First-principles data

K2 Mo1 O3 Se1 (space group C2/m) by HSE06 -> calculated band gap Eg 3.41 eV
S1 Tl2 (space group P-3m1) by HSE06+D3 -> calculated band gap Eg 0.00 eV; vs experiment: S1 Tl2 (R-3): band gap = 1.0 eV (approximate)
As1 Ge1 K1 (space group P63mc) by HSE06 -> calculated band gap Eg 0.92 eV
AgScSe2 (space group P-3m1) by DD-r2SCANH with spin-orbit coupling -> calculated band gap Eg 1.33 eV